Computed values

ZnO (zinc oxide), substitutional Mo impurity at the Zn site, charge +2, spin 1, about C3v symmetry, nucleus: Zn with 4 O at 1.96 to 2.03 Å, 3.45 Å from the atom with the most spin, mean of 3 alike by PBEsol on HSE06 geometries -> quadrupole coupling eQVzz/h of ⁶⁷Zn 7.70 MHz, net spin on the atom (in its Voronoi cell) 0.008 electrons